When Eu2H3Br in P-3m1 is calculated with PBEsol+SOC, the total magnetic moment per atom is 2.3 μ_B/atom.
When a (10-10) slab of zirconium cobalt carbide ZrCoC in P-62m (20.6 Å film) is calculated with PBEsol, the total magnetic moment per atom is 0.2 μ_B/atom.
When CoCu3Al2 intermetallic in C2/m is calculated with PBEsol, the total magnetic moment per atom is 0.3 μ_B/atom.
We ran PBEsol on a (100) film of MoFePtNi (about 7 Å thick, with Ru for the outermost Fe) and found that its total magnetic moment per atom is 0.2 μ_B/atom.
When the radium iridium platinum oxide RaIrPtO6 in P312 is calculated with r²SCAN, the total magnetic moment per atom is 0.3 μ_B/atom.
We ran HSE06 on a (101) slab of Nb5Cr4Al intermetallic in P4/mmm (12.2 Å film) and found that its total magnetic moment per atom is 0.5 μ_B/atom.
We ran LDA on the (110) surface of TaRhCoZn in F-43m (8.5 Å film) and found that its total magnetic moment per atom is 0.0 μ_B/atom.
We ran HISS on a (001) slab of NiAu2 intermetallic in C2/m (6.7 Å film) and found that its total magnetic moment per atom is 0.3 μ_B/atom.
We ran PBEsol on Co8Ni2Pt intermetallic in C2/m and found that its total magnetic moment per atom is 1.4 μ_B/atom.
We ran SOGGA on Li4MgCdCo2N4 in Pm (remark: not the ground state) and found that its total magnetic moment per atom is 0.4 μ_B/atom.
We ran PBEsol on a (0001) slab of iron zirconium germanide Fe6ZrGe4 in R-3m (19.7 Å film) (remark: not the ground state) and found that its total magnetic moment per atom is 1.0 μ_B/atom.
When a (10-10) slab of lithium thallium titanium chloride LiTl2TiCl6 in P-3m1 (11.9 Å film) is calculated with PBEsol, the total magnetic moment per atom is 0.1 μ_B/atom.